Calculated properties

[rev-vdW-DF2] Al–ligand bond cleavage in Al(N(CH₃)₂)* to give Al* + N(CH₃)₂* on Mo(110): Al-N distance in the transition state (breaking bond) = 2.75 Å, magnitude of the transition state's imaginary frequency (rigid slab) = 142 cm-1, net Bader charge on the adsorbate in the transition state = 0.11 e, zero-point correction to the forward barrier = -0.04 eV
[harmonic transition-state theory on optB88-vdW//rev-vdW-DF2] reaction SiH3SiH2* → SiH3* + SiH2* on Mo/Si-terminated tetragonal MoSi2(110) (remark: the same calculation in rev-vdW-DF2 missed its lab check on barriers; an adsorbate has partly split): log10 of the forward rate constant in s⁻¹ (200 °C) = 7.8, log10 of the forward rate constant in s⁻¹ (300 °C) = 8.7, log10 of the forward rate constant in s⁻¹ (400 °C) = 9.4
[DFT (LDA)] polar orthorhombic (Pca21) Hf0.5Zr0.5O2 with La on 6.25% of the cation sites, Al on 6.25% of the cation sites and compensating vacancies on 3.12% of the O sites, stress-free, one quasi-random Hf14Zr14La2Al2O62 cell (remark: not checked against measurements; the polar phase is strongly distorted): mean optical permittivity = 5.15
[ωB97X-D3(BJ)] gaseous NiO(OH)⁺, quintet, cation of: hydroxooxonickel (remark: a ground state's spin is unsure): harmonic wavenumber (mode 1 of 6 in ascending order) = 115 cm-1, harmonic wavenumber (mode 2 of 6 in ascending order) = 192 cm-1, harmonic wavenumber (mode 3 of 6 in ascending order) = 356 cm-1, harmonic wavenumber (mode 4 of 6 in ascending order) = 535 cm-1, harmonic wavenumber (mode 5 of 6 in ascending order) = 577 cm-1, harmonic wavenumber (mode 6 of 6 in ascending order) = 3733 cm-1
[r²SCAN+rVV10] Ce-doped monoclinic Hf₀.₂₅Zr₀.₇₅O₂ (P21/c) with 3.12% of cation sites substituted, cell and ions relaxed to zero stress, single Zr₂₄Hf₇CeO₆₄ SQS cell: effective coordination number of O = 3.4, mean bond length of O = 2.143 Å
[HSE06 on r²SCAN+rVV10 geometries] polar orthorhombic (Pca21) Hf0.5Zr0.5O2 with S on 3.12% of the anion sites, zero external stress, single Hf₁₆Zr₁₆O₆₂S₂ SQS cell, concerted ferroelectric switching via tetragonal geometry (remark: not checked against measurements; the tetragonal structure is distorted): switching barrier = 71.3 meV per formula unit
[rev-vdW-DF2] NbO (Pm-3m) (remark: not checked against measurements; has imaginary modes): harmonic free energy of formation at 200 °C (from solid Nb and O2 gas at 1 bar) = -1.926 eV/atom, harmonic free energy of formation at 300 °C (from solid Nb and O2 gas at 1 bar) = -1.879 eV/atom, harmonic free energy of formation at 400 °C (from solid Nb and O2 gas at 1 bar) = -1.832 eV/atom
[DFT-PBEsol] NbN (Fm-3m), in shear on (110) along [1-10], other stresses relaxed (remark: the same calculation in r2SCAN missed its lab check; in r2SCAN the structure is unstable, or nearly so, even before it's strained; earlier instabilities weren't tested): ideal shear strength (first peak of the true stress) = 27.5 GPa
[r²SCAN ΔSCF on r²SCAN+rVV10 geometries] amorphous SiO₂ with 4.1 OH groups/nm², surface O atom (bonded to H and Si, and to Ta of the adsorbate; donating an H bond to O; 0.1 Å below the adsorbate-free surface's top heavy atom) beside intact adsorbed TaCl5, adsorbate coverage of 0.69 per nm² (remark: its lab check passed, but had no case like this; one small patch, and a learned potential made the glass; the surface is metastable, as it has a lower form): core-level O 1s binding energy (from the vacuum level of the adsorbate-free surface, calibrated to one measured line) = 538.70 eV, core-level O 1s binding-energy shift (relative to the substrate's own line) = 0.49 eV, initial-state part of the O 1s shift (relative to the substrate's own line) = 0.67 eV, final-state (screening) part of the O 1s shift (relative to the substrate's own line) = -0.18 eV
[ωB97M-V/SMD//B3LYP-D4] first intermediate in the aqueous cleavage of the Si-O bond of Si(OSiH3)2(OH)-OSiH3 (a cluster model of SiO2) by water (helped by H2PO4⁻), 3 further explicit waters, etchant at 1 mol/L, associative path; at this point: adduct: Si-O Wiberg bond order (bond to the leaving group) = 0.65, intrinsic atomic orbital charge on the central Si = 1.87 e, intrinsic atomic orbital charge on the leaving O = -1.00 e
[r²SCAN + a Boltzmann size-effect model] Ta3B2 (P4/mbm), (001) top surface, current in that plane and perpendicular to [100], single crystal with fully diffuse surfaces (remark: not checked against measurements; its bulk resistivity comes from a calculation that missed its lab check): thin-film resistivity at 295 K (5 nm thick) = 38.7 μΩ cm, thin-film resistivity at 295 K (10 nm thick) = 25.3 μΩ cm, thin-film resistivity at 295 K (20 nm thick) = 18.0 μΩ cm
[DFT-r2SCAN] copper (Fm3̄m, #225), interstitial N paired with interstitial O, 108-site cell, pair separation 4.34 Å, no common host neighbours, N with 6 and O with 6 Cu neighbours: change in the relaxation volume on pairing = -0.3 Å³, largest displacement of a host atom = 0.20 Å, Bader charge of N = -1.20 e, shortest N-Cu distance = 1.91 Å, Bader charge of O = -1.14 e, shortest O-Cu distance = 1.95 Å
[DFT-HSE06] hafnium zirconate (Pc, #7), Si on the Hf site neighboring N on the O site, atomically ordered alloy, global-minimum geometry for each charge state q (remark: not checked against measurements): lowest principal value of the elastic dipole (positive if it expands the crystal) (charge -1, Fermi level at the valence band top) = 8.2 eV, middle principal value of the elastic dipole (positive if it expands the crystal) (charge -1, Fermi level at the valence band top) = 9.8 eV, highest principal value of the elastic dipole (positive if it expands the crystal) (charge -1, Fermi level at the valence band top) = 14.7 eV
[RPBE//rev-vdW-DF2] loss of one H atom from adsorbed CH₃CH₂CH₂C to the Ru(101̄5) surface, leaving CH₃CH₂CHC* and H*: activation barrier from the adsorbed reactant = 0.46 eV
[r²SCAN with semicore states] amorphous In-Ga-Zn oxide (In:Ga:Zn = 3:1:2), O atom (bonded to 3 In and 2 Zn at 2.01 to 2.53 Å), defect-free, quenched sample 6 (remark: such values missed their lab check; a learned potential made the glass; the sign means little, as η is near 1): quadrupole coupling C_Q of ¹⁷O = -2.37 MHz
[r²SCAN-D4//ωB97X-D3(BJ)] gaseous Cu(OAc)2, name: bis(acetato)copper (remark: not checked against measurements): vertical ionization energy = 8.82 eV, adiabatic ionization energy = 8.37 eV, vertical electron affinity = 0.82 eV
[harmonic transition-state theory on RPBE//rev-vdW-DF2] loss of one H atom from adsorbed AlH₂I to the Al/Rh-terminated RhAl(110) surface, leaving AlHI* and H*: log10 of the reaction probability per collision from the gas (300 °C) = 0.0
[DFT-r2SCAN] 4H-carborundum (P6₃mc, #186), Fe interstitial, total magnetization (μB): 3 for q = +1, 2 for q = 0, metastable minimum for q = 0 (remark: from an extrapolated curve; such barriers missed their lab check, and real ones can be far lower): classical capture barrier from the configuration-coordinate curves (hole capture at charge 0) = 0.43 eV
[HSE06 on r²SCAN geometries] amorphous InGaZnO4 of low density (5.24 g/cm³), Zn atom (bonded to 5 O; 2.62 Å from the defect) at interstitial H (charge -1; as a hydroxyl; nearest metals Zn at 2.6 Å, In at 2.7 Å, In at 2.7 Å, Ga at 3.0 Å and Ga at 3.3 Å) (remark: such values missed their lab check; a learned potential made the glass; metals trap two of the electrons, and in HSE06 such forms are almost never as stable as charge +1; includes a lasting rearrangement of the glass): quadrupole coupling C_Q of ⁶⁷Zn = -34.5 MHz
[r²SCAN+rVV10] m-HfO₂ (100) slab in vacuum (P21/c, 6 cation layers), bare surfaces (remark: this method missed its lab check): change from the bulk in the spacing between cation layers 1 and 2 (counted from the surface, mean of both faces) = -2.2 %, change from the bulk in the spacing between cation layers 2 and 3 (counted from the surface, mean of both faces) = 0.2 %, change from the bulk in the spacing between cation layers 3 and 4 (counted from the surface, mean of both faces) = -0.2 %
[DFT-PBEsol] Ga-doped m-Hf₀.₅Zr₀.₅O₂ (P21/c), 12.5 cat% Ga, with 3.12% compensating O vacancies, cell and ions relaxed to zero stress, single Hf₁₄Zr₁₄Ga₄O₆₂ SQS cell (remark: not checked against measurements): calculated band gap (counting any defect levels) = 3.72 eV
[CCSD(T)//PBE0-D3(BJ)] gas-phase reaction Ga(iPr)Cl2 → GaCl2 + iPr (remark: not checked against measurements): bond dissociation enthalpy at 298 K = 291.9 kJ/mol
[r²SCAN ΔSCF on r²SCAN+rVV10 geometries] clean TiN(100), C atom (bonded to 3 H and C; one of 3 alike) of intact adsorbed AlEt3, adsorbate coverage of 0.86 per nm² (remark: not checked against measurements; the hole is probably overscreened in this small cell): core-level C 1s binding-energy shift (relative to C bonded to 3 H and C in gaseous AlEt3, after adding the adsorbate-free surface's work function) = -1.94 eV, final-state (screening) part of the C 1s shift (relative to C bonded to 3 H and C in gaseous AlEt3, after adding the adsorbate-free surface's work function) = -1.81 eV
[DFT-PBEsol] SrTiO₃/LaAlO₃ superlattice (perovskite structure, (001) orientation), 3 and 1 cation planes in turn, stress-free, space group P4bm, pseudocubic axes a ≤ b, single domain at 0 K and fixed strain (remark: the same calculation in r2SCAN+rVV10 missed its lab check; omits the quantum motion that keeps real SrTiO3 non-polar): mean static permittivity = 137, static permittivity normal to the layers = 41.4, static permittivity along a = 184, static permittivity along b = 184, static permittivity along c = 41.4
[LAK on r²SCAN geometries] amorphous phase of In-Ga-Zn-O with 2:1:1 cation stoichiometry, O atom (bonded to 1 In and 2 Ga; 3.35 Å from the defect) at an O vacancy (charge +2; the missing O was bonded to 1 In, 1 Ga and 2 Zn; nearest metals Zn at 1.9 Å, Ga at 2.0 Å, In at 2.0 Å, Zn at 2.7 Å and Zn at 3.7 Å) (remark: such values missed their lab check; a learned potential made the glass; includes a lasting rearrangement of the glass): quadrupole coupling C_Q of ¹⁷O = 4.63 MHz
[HSE06 on r²SCAN geometries] amorphous-phase Ga₂O₃, Ga atom (bonded to 4 O; 3.18 Å from the defect) at an O vacancy (charge +2; the missing O was bonded to 3 Ga; nearest metals Ga at 2.4 Å, Ga at 2.4 Å, Ga at 3.0 Å, Ga at 3.2 Å and Ga at 3.5 Å) (remark: such values missed their lab check; a learned potential made the glass; includes a lasting rearrangement of the glass): quadrupole coupling C_Q of ⁷¹Ga = 17.5 MHz
[DFT-r2SCAN] amorphous In-Ga-Zn oxide (In:Ga:Zn = 2:2:1), Zn atom (bonded to 4 O; 3.10 Å from the defect) at interstitial H (charge +1; as a hydroxyl; nearest metals In at 2.3 Å, In at 2.6 Å, In at 2.7 Å, In at 2.7 Å and Ga at 3.0 Å) (remark: such values missed their lab check; a learned potential made the glass; includes a lasting rearrangement of the glass): quadrupole coupling C_Q of ⁶⁷Zn = 19.6 MHz, field-gradient asymmetry η = 0.24
[ωB97M(2)//PBE0-D3(BJ)] gas-phase reaction Co(tfac)2 → Co(tfac) + tfac, tfac: trifluoroacetylacetonato (remark: not checked against measurements): bond dissociation enthalpy at 298 K = 427.6 kJ/mol
[r²SCAN ΔSCF] In-Zn-O in the amorphous phase (In:Zn at. ratio 1:1), In atom (neighbours O at 2.10, 2.18, 2.18, 2.19, 2.27 and 2.42 Å; nearest metal In at 3.23 Å; 3.53 Å from the defect) at an O vacancy (charge +2; the missing O was bonded to 3 In and 1 Zn; nearest metals In at 2.1 Å, Zn at 2.5 Å, In at 2.6 Å, In at 2.6 Å and In at 3.5 Å) (remark: not checked against measurements; a learned potential made the glass; includes a lasting rearrangement of the glass; without the cell's charged background, about 0.2 eV higher per unit of positive charge): core-level In 3d binding-energy shift (relative to its element's mean in the defect-free film) = -0.28 eV
[DFT-r2SCAN] Al₇GaN₈ (Cm, #8), C interstitial, alloy with ordered site occupancies (remark: this charge state isn't settled): Bader charge of the C atom (defect charge 0) = -0.35 e
[harmonic transition-state theory on optB88-vdW//rev-vdW-DF2] the reaction Ti(N(CH3)2)3(Cp)* + H* → Ti(N(CH3)2)2(Cp)* + HN(CH3)2* on Si-terminated C49-TiSi2(021) (axes a < c < b) (remark: the same calculation in rev-vdW-DF2 missed its lab check on barriers; the saddle is only one stage's, and another may be higher; DFT didn't follow the whole path): log10 of the forward rate constant in s⁻¹ (200 °C, per site at unit coverages) = -1.0, log10 of the forward rate constant in s⁻¹ (300 °C, per site at unit coverages) = 1.4, log10 of the forward rate constant in s⁻¹ (400 °C, per site at unit coverages) = 3.1, log10 of the backward rate constant in s⁻¹ (300 °C, per site at unit coverages) = -4.1
[DD-RSH-CAM] Al₇ScN₈ (Cm, #8), Ti interstitial, alloy with ordered site occupancies (remark: a lower state may be missing; less sure for a partly filled d or f shell; this method missed its lab check): transition level above valence band (+4/+3) = 1.54 eV, transition level below conduction band (+4/+3) = 4.48 eV, transition level above valence band (+3/+2) = 2.82 eV, transition level below conduction band (+3/+2) = 3.20 eV, transition level above valence band (+2/+1) = 4.49 eV, transition level below conduction band (+2/+1) = 1.53 eV